Calculated properties

Task: estimate the r²SCAN result for AgHgVO4 (space group C2, monoclinic).
Answer: strongest Raman line 853 cm-1, strongest Raman line percent of area 13, strongest Raman line efficiency 490 ×10⁻⁹ per cm per sr, total Raman efficiency 3900 ×10⁻⁹ per cm per sr and mean electronic permittivity 5.05

Q: What does r2SCAN+rVV10 and r2SCAN give for AgAlP2S6 (space group C2, monoclinic)?
A: The strongest Raman line is 377 cm-1, the strongest Raman line percent of area is 50, the strongest Raman line efficiency is 3200 ×10⁻⁹ per cm per sr, the total Raman efficiency is 6500 ×10⁻⁹ per cm per sr and the mean electronic permittivity is 6.07.